crystal  system  method  remark  result
hydroxylated α-cristobalite SiO$_2$(101) with 4.9 single silanols per nm²  reaction O-H* + Ru(EtCp)(dmpd) → O-Ru(dmpd)* + EtCpH (first ligand exchange; dmpd = 2,4-dimethylpentadienyl), slab model with a 1.63 nm² lateral cell  rev-vdW-DF2//r2SCAN+rVV10  r2SCAN+rVV10 missed its lab check on barriers  activation barrier relative to the adsorbed state 1.65 eV; transition-state energy relative to the separated reactants 0.66 eV; barrier for the back reaction of the adsorbed products 0.71 eV; overall energy barrier including desorption (largest rise from any state to a later one) 2.60 eV
clean Si(111)-2×2 with adatoms  reaction Ga(CH3)3(g) → Ga(CH3)2* + CH3* (dissociative adsorption; Ga(CH3)2 goes to the Si rest atom and CH3 to the Si adatom) at an adatom and the nearest rest atom (bare Si and bare Si), simulation box cross-sectional area: 1.54 nm2  RPBE//r2SCAN+rVV10  r2SCAN+rVV10 missed its lab check on barriers  energy barrier relative to the adsorbed reactants 0.19 eV; transition-state energy relative to the separated reactants 0.08 eV; activation barrier for the reverse reaction 1.72 eV
otherwise bare Si(001)-(2×1) with one Ge atom immediately beneath the site  reaction SiH2Cl* → SiHCl* + H* (decomposition of an adsorbed fragment; the group's H moves to a surface Si atom that is three or more bonds from its site, and its Si atom bonds to a surface Si atom that is two bonds from its site) at the two atoms of one dimer (Si-SiH2Cl and Si-Cl), slab model with a 2.36 nm² lateral cell  HSE06-D3(BJ)//r2SCAN+rVV10  r2SCAN+rVV10 missed its lab check on barriers; a bare dimer is flat rather than buckled in some state; a lower path may exist; a spin crossing wasn't calculated; its electronic state is in doubt  activation energy 1.06 eV; activation energy of the reverse reaction 1.65 eV
otherwise hydrogen-terminated 4H-SiC(000-1) surface with steps one bilayer high  reaction SiH2Cl2(g) → SiHCl2* + H* (dissociative adsorption; SiHCl2 goes to the C atom and H to the Si atom) at an atom of a step's edge and a top atom bonded to it (bare Si and bare C), slab model with a 2.62 nm² lateral cell  r2SCAN+rVV10  this method missed its lab check on barriers; no saddle was found; the barrier from the intact adsorbed state is unknown  energy barrier measured from the start of the path 0.00 eV
bare (0001) face of ruthenium  reaction HfCpCl3 → C5H4Cl3Hf* + H* (by C-H scission; HfCpCl3 = trichloro(cyclopentadienyl)hafnium), 1.01 nm² of surface per supercell  rev-vdW-DF2//r2SCAN+rVV10  r2SCAN+rVV10 missed its lab check on barriers; the adsorbed molecule has a nearly broken bond  activation energy from the adsorbed state 1.07 eV
amorphous HfO$_2$ with 6.7 OH/nm²  reaction O-H* + Hf(OtBu)4 → O-Hf(OtBu)3* + tBuOH (Hf(OtBu)4 = tetrakis(tert-butoxo)hafnium), 2.39 nm² of surface per supercell  HSE06-D3(BJ)//r2SCAN+rVV10  r2SCAN+rVV10 missed its lab check on barriers; one patch of a glass that a learned potential made  activation energy from the adsorbed state 0.38 eV; transition-state energy relative to the separated reactants -2.13 eV
β-Si3N4(0001) with 6.0 NH2 and 6.0 NH per nm²  reaction Hf-N-H* + AlCl3 → Hf-N-AlCl2* + HCl (next cycle's ligand exchange; following N-H* + HfCl4 → N-HfCl3* + HCl and then N-HfCl3* + NH3 → N-HfCl2(NH2)* + HCl and then N-HfCl2(NH2)* + NH3 → N-HfCl(NH2)2* + HCl and then N-HfCl(NH2)2* + NH3 → N-Hf(NH2)3* + HCl; the grafted Hf is bonded to one N and two NH2 of the surface), 1.50 nm² cell  ωB97M-V//r2SCAN+rVV10  r2SCAN+rVV10 missed its lab check on barriers; the saddle may be that of another motion  activation barrier relative to the adsorbed state 1.28 eV; transition-state energy relative to the separated reactants -2.00 eV; activation energy of the reverse reaction starting from an intermediate 0.48 eV; overall energy barrier including desorption (largest rise from any state to a later one) 1.72 eV
anatase TiO$_2$(001) with a terminal hydroxyl coverage of 4.7 OH/nm²  reaction O-Ti(OiPr)3* + H2O → O-Ti(OH)(OiPr)2* + iPrOH (co-reactant's ligand exchange; following O-H* + Ti(OiPr)4 → O-Ti(OiPr)3* + iPrOH; the grafted Ti is bonded to one O and one OH of the surface), slab model with a 1.28 nm² lateral cell  r2SCAN+rVV10  this method missed its lab check on barriers; a higher saddle may lie on the way; a lower path may exist; other bonds change too; the saddle covers only a later part of the step  activation barrier relative to the adsorbed state 0.52 eV; transition-state energy relative to the separated reactants -0.13 eV; barrier for the back reaction of the adsorbed products 0.03 eV; overall energy barrier including desorption (largest rise from any state to a later one) 1.08 eV
(10-10) surface of GaN with one NH$_2$ bonded to each outermost gallium atom and one H to each outermost nitrogen atom  etch step *NH + HCl(g) → Cl (on 1 Ga) + *NH-H (HCl splitting its H-Cl bond), simulation box with 0.99 nm² in-plane area  RPBE//r2SCAN+rVV10  not checked against measurements; a barrierless path may exist; a higher saddle may lie on the way; the saddle covers only a later part of the step  activation energy E$_a$ referenced to the path's starting point 0.42 eV; transition-state energy relative to the separated reactants 1.77 eV; overall activation energy (maximum energy increase from any state to any subsequent state) 1.77 eV